Simulation summary

| crystal | space group | functional | result |
|---|---|---|---|
| orthorhombic ScIn₂Sn₂ | Cmmm, orthorhombic | DFT-PBE | density 6.70 g/cm³; energy above competing phases 71 meV/atom; cohesive energy 3.23 eV/atom; states at Fermi level 0.56 per eV per atom |
| orthorhombic BaSiS₃ | Pnma, orthorhombic | r²SCAN+rVV10 | density 3.60 g/cm³; energy above competing phases 51 meV/atom; cohesive energy 4.79 eV/atom |